Computed values

Sc2MgB4N (R-3m) by r2SCAN → magnetic moment per atom 0.00 Bohr magnetons per atom